Simulation summary

According to r2SCAN+rVV10, RbBaAg2Te4 in I4mm has an electrons per atom (filled shells, Rb 4p) of 6.0, a band centre from the Fermi level (filled shells, Rb 4p) of -11.21 eV, an electrons per atom (filled shells, Ag 4d) of 9.9, a band centre from the Fermi level (filled shells, Ag 4d) of -4.01 eV, an electrons per atom (filled shells, Ba 5p) of 6.0 and a band centre from the Fermi level (filled shells, Ba 5p) of -13.39 eV.
At the r2SCAN shifted to the HSE06 gap level, Ac1 Li3 S6 Y2 in C2/m shows a refractive index at 589 nm (nearly perpendicular to the ab plane) of 2.31, a refractive index at 589 nm (at 3° from a) of 2.41 and a refractive index at 589 nm (along b) of 2.41.
At the r2SCAN+rVV10 level, Hf1 Pu2 Se6 Tl2 in C2/m shows an other spins edge below the valence band top of 0.61 eV and an other spins edge above the conduction band bottom of 0.71 eV.
At the r2SCAN+SOC level, BaRh2Ge4S6 in Pbca shows a valence spin splitting of 0.00 meV, a valence spin splitting coefficient α of 0.00 eV Å, a conduction spin splitting of 0.00 meV and a conduction spin splitting coefficient α of 0.00 eV Å.
According to DFT-r2SCAN, Mg1 O32 Si16 in P2/m has a shear modulus of 21.2 GPa, a Young's modulus of 46.8 GPa, a Poisson ratio of 0.10, a density of 1.98 g/cm³, a hydrostatic bulk modulus of 18.4 GPa and a universal anisotropy index of 7.8.
According to DFT-r2SCAN, Ba2Ni7P4 in Pmn21 has a nearest neighbours (Ni–P) of 2.16 Å and a nearest neighbours (Ba–P) of 3.19 Å.
According to DFT-r2SCAN, Gd1 Li1 P2 S6 in P-1 has an electrons per atom (filled shells, Gd 5d) of 1.7, an electrons per atom (filled shells, Gd 4f) of 7.1, a band centre from the valence band top (filled shells, Gd 4f) of -4.56 eV, an electrons per atom (filled shells, P 3p) of 2.9, an electrons per atom (filled shells, S 3p) of 4.6 and a band centre from the valence band top (filled shells, S 3p) of -2.34 eV.
At the r2SCAN+U level, CsFeCl3·2H2O in Pcca shows a field gradient Vzz (Cs) of -4.77 ×10²¹ V/m², a field gradient's asymmetry (Cs) of 0.09, a quadrupole coupling size (Cs) of 0.396 MHz, a highest NQR line (Cs) of 0.085 MHz, a field gradient Vzz (Fe) of 20.1 ×10²¹ V/m² and a field gradient's asymmetry (Fe) of 0.17.